First-principles data

Task: estimate the DFT-PBEsol result for MoRu2Ni in P-6m2 (at 1.5 GPa).
Answer: product of resistivity and electron mean free path in the ab plane 5.390 10⁻¹⁶ Ω m² and ρλ along the c-axis 6.286 10⁻¹⁶ Ω m²

Q: What does PET-OMAD-S (machine-learned potential) give for pyrite-type RuS2 in Pa-3?
A: The VRH shear modulus G is 119.6 GPa, the polycrystalline Young's modulus (Hill) is 291.4 GPa, the elastic stiffness c11 is 397.4 GPa, the elastic stiffness c12 is 60.07 GPa, the elastic stiffness c44 is 94.70 GPa and the ν (Hill average) is 0.218.

Task: estimate the DFT-PBEsol result for monoclinic Ba3Be2As4 in C2/m, monoclinic (remark: without LO-TO splitting).
Answer: maximum zone-center phonon frequency (no LO-TO splitting) 430 cm⁻¹

Q: What does PET-OMat-S (machine-learned potential) give for tetragonal WO3 in P4/nmm, tetragonal (sheared by +1.5% between the [001] and [110] axes) (remark: without LO-TO splitting)?
A: The maximum zone-center phonon frequency (no LO-TO splitting) is 984 cm⁻¹.